Computed values

Q: What does r²SCAN+rVV10 give for a single H adatom on W(100) (remark: the slab's magnetism may be an artefact)?
A: The d_min(adatom–W) at the lowest-energy adsorption site is 1.91 angstrom, the height above the topmost atom of the clean surface at the most stable adsorption site is 1.43 angstrom, the net atomic charge from Bader analysis at the most stable site is -0.49 e and the absolute Hirshfeld spin moment of the adatom at its most stable site is 0.00 Bohr magnetons.

Task: estimate the PBEsol result for an isolated Ru adatom on Cu(100) whose top layer contains W at a fraction of 1/4 (remark: a lower site may have been missed; the adatom is metastable, as it's lower once it enters or rearranges the surface; the adatom is partly embedded, or the surface buckles under it; the added element's arrangement is assumed).
Answer: d_min(adatom–W) at the lowest-energy adsorption site 2.18 angstrom, height above the topmost atom of the clean surface at the most stable adsorption site 1.40 angstrom, net atomic charge from Bader analysis at the most stable site -0.24 e and absolute Hirshfeld spin moment of the adatom at its most stable site 0.00 Bohr magnetons